| compound | space group | case | experiment | functional | remark | result |
|---|---|---|---|---|---|---|
| Ni<sub>6</sub>PtO<sub>8</sub> | Fm-3m, #225 | temperature: 300 | - | r2SCAN+U | - | relative weight of four-phonon processes in the scattering of heat-conducting phonons at 300 K (r2SCAN+U Boltzmann transport) 6.4 %; MFP above which phonons contribute half of κ<sub>L</sub> at 300 K from the Boltzmann transport equation with r²SCAN+U 149.5 nm |
| Sc<sub>2</sub>MgO | R-3m, #166 | - | - | r2SCAN | - | phonon-limited resistivity at 300 K along the most conductive direction (r2SCAN, with any spin-orbit correction) 46.08 μΩ·cm |
| cubic strontium hafnate | Pm-3m, #221 | - | - | r2SCANh | - | mean atomic volume 14 Å³/atom |
| B<sub>2</sub>O<sub>3</sub> (boron oxide) | Ia-3, #206 | - | B2O3 (amorphous): shear modulus 7 GPa; B2O3 (amorphous, glass): Young's modulus 17.4 GPa (ultrasonic) | r2SCAN | - | G-modulus 3 GPa; Young modulus 8 GPa |
| orthorhombic palladium monosilicide | - | - | - | r2SCAN | - | G-modulus 67 GPa; Young modulus 178 GPa |
| Al<sub>5</sub>Ge<sub>3</sub> | Cmcm, #63 | - | - | a learned potential, harmonic, on a structure that the potential relaxed and DFT didn't | - | lowest zone-center optical phonon frequency (MLIP, imaginary shown as negative) 37 cm^-1; highest zone-centre mode wavenumber from an ML force field neglecting LO/TO splitting 333 cm^-1; lowest cell-doubling zone-boundary phonon frequency (MLIP, imaginary modes shown as negative) 16 cm^-1; most negative phonon frequency (MLIP, 0 if no imaginary modes) 0 cm^-1; maximum phonon frequency (machine-learning potential) 336 cm^-1; ⟨ω<sub>ph</sub>⟩ (ML potential) 194 cm^-1 |
| CaAu2 | Imma | (031) surface | - | PBEsol | - | vacuum work function 3.3 eV |
| DyAs (dysprosium arsenide) | Fm-3m, #225 | - | - | PBEsol | - | bulk modulus K 85 GPa |
| Sc<sub>2</sub>C<sub>3</sub> | I-43d, #220 | - | - | r2SCAN, for the best-conducting or the mean polarisation | above a zero of ε1 at 1.22 eV that is too damped to count | E<sub>pl</sub> of the lowest plasmon mode (best-conducting or average polarization) 12.19 eV |
| ZnIn<sub>3</sub>As<sub>3</sub>Te | Cm, #8 | - | - | r2SCAN+rVV10 | - | ΔH<sub>f</sub> -0.4 eV per atom |
| TbCuO<sub>3</sub> | Pnma, #62 | u: 13.0, double counting: following, kelvin: 600 | - | r2SCAN+DMFT at 600 K with U = 13 eV, paramagnetic | 4f levels left out; 4f moments left out | energy gap from paramagnetic DMFT 0.0 eV; largest PM-state long-lived site magnetic moment along one axis calculated with DMFT 0.15 Bohr magnetons |
| CuNi6O12 | P-1 | - | - | r2SCAN | - | net magnetic moment μ 0.0 Bohr magnetons per atom |
| BaTi<sub>2</sub>VCo<sub>3</sub>Sb<sub>4</sub> | R3m, #160 | - | - | r2SCAN | - | largest atomic magnetic moment 0.60 Bohr magnetons; magnetisation μ<sub>0M</sub> 0.00 T; absolute value of the spin polarization at E<sub>F</sub> 8 % |
| antifluorite Mg2Sn | Fm-3m | temperature: 300 | thermal conductivity 9.2 W/(m K) (antifluorite, 300 K) | r2SCAN+rVV10 | - | c-axis κ<sub>lat</sub> at 300 K from first-principles Boltzmann transport (r²SCAN) 8.63 W/mK |
| Ir2CoGa | Fm-3m | - | - | r2SCAN | - | mean atomic volume 13 Å³/atom |
| Cu<sub>2</sub>B<sub>2</sub>TeSe<sub>3</sub> | P2<sub>1</sub>, #4 | - | - | HSE06 | - | mean atomic volume 18 Å³/atom |